With LAK, we obtain for LaNiAsO (P4/nmm) (r²SCAN geometry) a ρλ along the a axis at constant λ of 11.7 ×10⁻¹⁶ Ω m², a ρ₀λ product along c (constant mean free path approximation) of 2000 ×10⁻¹⁶ Ω m² and a ρ$_{0λ}$ from the directionally averaged conductivity in the constant-mean-free-path approximation of 17.5 ×10⁻¹⁶ Ω m².
With HSE06 hybrid DFT, we obtain for HgCd$_{2}$ (I4/mmm) (r²SCAN geometry) a ρλ along the a axis at constant λ of 10.6 ×10⁻¹⁶ Ω m², a ρ₀λ product along c (constant mean free path approximation) of 11.1 ×10⁻¹⁶ Ω m² and a ρ$_{0λ}$ from the directionally averaged conductivity in the constant-mean-free-path approximation of 10.8 ×10⁻¹⁶ Ω m².
Calculations on V$_{5}$SiB$_{2}$ T2 phase (r²SCAN geometry) with r2SCAN meta-GGA yield a ρλ along the a axis at constant λ of 17.8 ×10⁻¹⁶ Ω m², a ρ₀λ product along c (constant mean free path approximation) of 15.2 ×10⁻¹⁶ Ω m² and a ρ$_{0λ}$ from the directionally averaged conductivity in the constant-mean-free-path approximation of 16.8 ×10⁻¹⁶ Ω m².
With LAK, we obtain for Chevrel-phase SnMo$_{6}$Se$_{8}$ (r²SCAN geometry) a ρλ along the a axis at constant λ of 73.0 ×10⁻¹⁶ Ω m², a ρ₀λ product along c (constant mean free path approximation) of 46.5 ×10⁻¹⁶ Ω m² and a ρ$_{0λ}$ from the directionally averaged conductivity in the constant-mean-free-path approximation of 61.3 ×10⁻¹⁶ Ω m².
Calculations on RhB (P63/mmc) with TASK (remark: not checked against measurements) yield a ρλ along the a axis at constant λ of 22.1 ×10⁻¹⁶ Ω m², a ρ₀λ product along c (constant mean free path approximation) of 13.5 ×10⁻¹⁶ Ω m² and a directionally averaged resistivity–mean free path product, constant-λ approximation of 18.3 ×10⁻¹⁶ Ω m².
With r2SCAN with spin–orbit coupling, we obtain for Ba$_{3}$Cd$_{2}$Sb$_{4}$ (C2/m) (relaxed using the r2SCAN functional, b the shortest axis and a the longest) (remark: without dispersion, so weakly bound layers or chains may lie too far apart; its Fermi surface is small, so slight doping could change this greatly) a ρ$_{0λ}$ from the directionally averaged conductivity in the constant-mean-free-path approximation of 218 ×10⁻¹⁶ Ω m².
With HSE06 hybrid DFT, we obtain for CeMg2Si2-type BaPd$_{2}$As$_{2}$ (r²SCAN geometry) a ρλ along the a axis at constant λ of 19.5 ×10⁻¹⁶ Ω m², a ρ₀λ product along c (constant mean free path approximation) of 34.2 ×10⁻¹⁶ Ω m² and a ρ$_{0λ}$ from the directionally averaged conductivity in the constant-mean-free-path approximation of 22.8 ×10⁻¹⁶ Ω m².
Calculations on hexagonal TaB$_{2}$ with r2SCAN meta-GGA (remark: not checked against measurements) yield a ρλ along the a axis at constant λ of 5.85 ×10⁻¹⁶ Ω m², a ρ₀λ product along c (constant mean free path approximation) of 5.57 ×10⁻¹⁶ Ω m² and a directionally averaged resistivity–mean free path product, constant-λ approximation of 5.75 ×10⁻¹⁶ Ω m².
Calculations on ZrW$_{2}$ (Fd-3m) (r²SCAN geometry) with LAK yield a ρ₀λ product (constant mean free path approximation) of 17.4 ×10⁻¹⁶ Ω m².
Calculations on CsCl-type MgPd (r²SCAN geometry) with LAK (remark: the lattice has imaginary phonons at 295 K in one or more functionals) yield a ρ₀λ product (constant mean free path approximation) of 8.21 ×10⁻¹⁶ Ω m².
Calculations on ScOsGe (P-62m) (r²SCAN geometry) with r2SCAN with spin–orbit coupling yield a ρλ along the a axis at constant λ of 340 ×10⁻¹⁶ Ω m², a ρ₀λ product along c (constant mean free path approximation) of 13.1 ×10⁻¹⁶ Ω m² and a ρ$_{0λ}$ from the directionally averaged conductivity in the constant-mean-free-path approximation of 36.6 ×10⁻¹⁶ Ω m².
Calculations on Sc3Ni4Ge4 (Immm) (r2SCAN structure, axes a < b < c) with r2SCAN meta-GGA yield a ρλ along the a axis at constant λ of 17.3 ×10⁻¹⁶ Ω m², a product of bulk resistivity and electron mean free path for current along b, with constant mean free path of 32.8 ×10⁻¹⁶ Ω m², a ρ₀λ product along c (constant mean free path approximation) of 23.4 ×10⁻¹⁶ Ω m² and a ρ$_{0λ}$ from the directionally averaged conductivity in the constant-mean-free-path approximation of 22.9 ×10⁻¹⁶ Ω m².
Calculations on beta-TiCu$_{4}$ (r²SCAN geometry, b < a < c setting) with HSE06 hybrid DFT yield a ρλ along the a axis at constant λ of 19.0 ×10⁻¹⁶ Ω m², a product of bulk resistivity and electron mean free path for current along b, with constant mean free path of 14.5 ×10⁻¹⁶ Ω m², a ρ₀λ product along c (constant mean free path approximation) of 16.6 ×10⁻¹⁶ Ω m² and a ρ$_{0λ}$ from the directionally averaged conductivity in the constant-mean-free-path approximation of 16.5 ×10⁻¹⁶ Ω m².
Calculations on Lu$_{4}$Ru$_{7}$Ge$_{6}$ (Im-3m) (r²SCAN geometry) with r2SCAN meta-GGA yield a ρ₀λ product (constant mean free path approximation) of 24.9 ×10⁻¹⁶ Ω m².
Calculations on C14 ScRu$_{2}$ (r²SCAN geometry) with r2SCAN with spin–orbit coupling yield a ρλ along the a axis at constant λ of 14.3 ×10⁻¹⁶ Ω m², a ρ₀λ product along c (constant mean free path approximation) of 6.85 ×10⁻¹⁶ Ω m² and a ρ$_{0λ}$ from the directionally averaged conductivity in the constant-mean-free-path approximation of 10.5 ×10⁻¹⁶ Ω m².
With r2SCAN with spin–orbit coupling, we obtain for HfOsP (P-62m) (r²SCAN geometry) a ρλ along the a axis at constant λ of 35.7 ×10⁻¹⁶ Ω m², a ρ₀λ product along c (constant mean free path approximation) of 9.74 ×10⁻¹⁶ Ω m² and a ρ$_{0λ}$ from the directionally averaged conductivity in the constant-mean-free-path approximation of 18.9 ×10⁻¹⁶ Ω m².
Calculations on B2 LuCd (r²SCAN geometry) with HSE06 hybrid DFT yield a ρ₀λ product (constant mean free path approximation) of 12.3 ×10⁻¹⁶ Ω m².
With r2SCAN meta-GGA, we obtain for C15 HfW$_{2}$ (r²SCAN geometry) a ρ₀λ product (constant mean free path approximation) of 16.1 ×10⁻¹⁶ Ω m².
With HSE06 hybrid DFT, we obtain for Zr3Hg (Pm-3n) (r2SCAN structure) a ρ₀λ product (constant mean free path approximation) of 17.4 ×10⁻¹⁶ Ω m².
With HSE06 hybrid DFT, we obtain for A7 P (R-3m) (r²SCAN geometry) (remark: without dispersion, so weakly bound layers or chains may lie too far apart) a ρλ along the a axis at constant λ of 46.2 ×10⁻¹⁶ Ω m², a ρ₀λ product along c (constant mean free path approximation) of 61.8 ×10⁻¹⁶ Ω m² and a ρ$_{0λ}$ from the directionally averaged conductivity in the constant-mean-free-path approximation of 50.4 ×10⁻¹⁶ Ω m².
Calculations on Hf$_{5}$Ir$_{3}$ (P6$_{3}$/mcm) (r²SCAN geometry) with LAK yield a ρλ along the a axis at constant λ of 29.6 ×10⁻¹⁶ Ω m², a ρ₀λ product along c (constant mean free path approximation) of 13.4 ×10⁻¹⁶ Ω m² and a ρ$_{0λ}$ from the directionally averaged conductivity in the constant-mean-free-path approximation of 21.2 ×10⁻¹⁶ Ω m².
Calculations on CaPd$_{5}$ (P6/mmm) with TASK (remark: not checked against measurements) yield a ρλ along the a axis at constant λ of 12.7 ×10⁻¹⁶ Ω m², a ρ₀λ product along c (constant mean free path approximation) of 6.80 ×10⁻¹⁶ Ω m² and a directionally averaged resistivity–mean free path product, constant-λ approximation of 9.83 ×10⁻¹⁶ Ω m².
With HSE06 hybrid DFT, we obtain for HgTl (Pm-3m) (r²SCAN geometry) a ρ₀λ product (constant mean free path approximation) of 8.91 ×10⁻¹⁶ Ω m².
Calculations on MgAu$_{2}$Ga (P6$_{3}$/mmc) (r²SCAN geometry) with LAK yield a ρλ along the a axis at constant λ of 11.5 ×10⁻¹⁶ Ω m², a ρ₀λ product along c (constant mean free path approximation) of 25.9 ×10⁻¹⁶ Ω m² and a ρ$_{0λ}$ from the directionally averaged conductivity in the constant-mean-free-path approximation of 14.2 ×10⁻¹⁶ Ω m².
With GGA-PBEsol, we obtain for Y3Cu4Ge4 (Immm) (r2SCAN structure, axes a < b < c) a ρλ along the a axis at constant λ of 22.1 ×10⁻¹⁶ Ω m², a product of bulk resistivity and electron mean free path for current along b, with constant mean free path of 31.6 ×10⁻¹⁶ Ω m², a ρ₀λ product along c (constant mean free path approximation) of 45.8 ×10⁻¹⁶ Ω m² and a ρ$_{0λ}$ from the directionally averaged conductivity in the constant-mean-free-path approximation of 30.4 ×10⁻¹⁶ Ω m².
With r2SCAN meta-GGA, we obtain for YNiGa$_{2}$ (Cmcm) (crystal structure from r2SCAN, cell edges a, c, b in order of increasing length) a ρλ along the a axis at constant λ of 11.9 ×10⁻¹⁶ Ω m², a product of bulk resistivity and electron mean free path for current along b, with constant mean free path of 21.6 ×10⁻¹⁶ Ω m², a ρ₀λ product along c (constant mean free path approximation) of 25.4 ×10⁻¹⁶ Ω m² and a ρ$_{0λ}$ from the directionally averaged conductivity in the constant-mean-free-path approximation of 17.7 ×10⁻¹⁶ Ω m².
With HSE06 hybrid DFT, we obtain for TaIr (Pmma) (relaxed using the r2SCAN functional, b the shortest axis and a the longest) a ρλ along the a axis at constant λ of 12.6 ×10⁻¹⁶ Ω m², a product of bulk resistivity and electron mean free path for current along b, with constant mean free path of 6.56 ×10⁻¹⁶ Ω m², a ρ₀λ product along c (constant mean free path approximation) of 10.2 ×10⁻¹⁶ Ω m² and a ρ$_{0λ}$ from the directionally averaged conductivity in the constant-mean-free-path approximation of 9.09 ×10⁻¹⁶ Ω m².
Calculations on ZrPtGe (Pnma) (r2SCAN structure, axes b < a < c) with r2SCAN with spin–orbit coupling (remark: its Fermi surface is small, so slight doping could change this greatly) yield a ρλ along the a axis at constant λ of 234 ×10⁻¹⁶ Ω m², a product of bulk resistivity and electron mean free path for current along b, with constant mean free path of 151 ×10⁻¹⁶ Ω m², a ρ₀λ product along c (constant mean free path approximation) of 262 ×10⁻¹⁶ Ω m² and a ρ$_{0λ}$ from the directionally averaged conductivity in the constant-mean-free-path approximation of 204 ×10⁻¹⁶ Ω m².
With r2SCAN meta-GGA, we obtain for LaPd$_{2}$Ga$_{3}$ (P6/mmm) (r²SCAN geometry) a ρλ along the a axis at constant λ of 10.8 ×10⁻¹⁶ Ω m², a ρ₀λ product along c (constant mean free path approximation) of 16.8 ×10⁻¹⁶ Ω m² and a ρ$_{0λ}$ from the directionally averaged conductivity in the constant-mean-free-path approximation of 12.3 ×10⁻¹⁶ Ω m².
With LAK, we obtain for La$_{4}$CoCd (F-43m) (r²SCAN geometry) a ρ₀λ product (constant mean free path approximation) of 46.0 ×10⁻¹⁶ Ω m².
With HSE06 hybrid DFT, we obtain for CoPtO$_{2}$ (R-3m) (r²SCAN geometry) a ρλ along the a axis at constant λ of 15.2 ×10⁻¹⁶ Ω m², a ρ₀λ product along c (constant mean free path approximation) of 12800 ×10⁻¹⁶ Ω m² and a ρ$_{0λ}$ from the directionally averaged conductivity in the constant-mean-free-path approximation of 22.8 ×10⁻¹⁶ Ω m².
Calculations on LiPtGa$_{2}$ (Fm-3m) (r²SCAN geometry) with r2SCAN meta-GGA yield a ρ₀λ product (constant mean free path approximation) of 11.0 ×10⁻¹⁶ Ω m².